Q: What does transition-state theory on HSE06-D3(BJ)//r2SCAN+rVV10 give for the reaction O-H* + Ru(EtCp)2 → O-Ru(EtCp)* + EtCpH (Ru(EtCp)2 = bis(ethylcyclopentadienyl)ruthenium) at a full inhibitor layer of 1,3-dimethylimidazol-2-ylidene (bound by IMe + H* → C5H9N2*; 0.7 per nm²) on amorphous SiO$_2$ with 4.1×10¹⁴ OH/cm² (1.45 nm² cell, gas at 10 Pa) (remark: not checked against measurements; one patch of a glass that a learned potential made; the slab has a lower form; with estimated vibrations)?
A: The log10 of the rate coefficient for desorption of the gaseous product in s⁻¹ at 250 °C is 5.4.

Task: estimate the transition-state theory on HSE06-D3(BJ)//r2SCAN+rVV10 result for the reaction OH* + toluidine → C7H8N* + H2O (toluidine = p-toluidine) on amorphous HfO$_2$ with 6.7×10¹⁴ OH/cm² (1.19 nm² cell, gas at 10 Pa) (remark: not checked against measurements; one patch of a glass that a learned potential made).
Answer: log10 of the rate coefficient for desorption of the gaseous product in s⁻¹ at 250 °C 9.0